DFT (r2SCAN) predicts that LaPd11Ag24 (Cm) has a net magnetic moment μ of 0.00 Bohr magnetons per atom.
HSE06+D3 predicts that SeS (P3₂21) has a net magnetic moment μ of 0.00 Bohr magnetons per atom.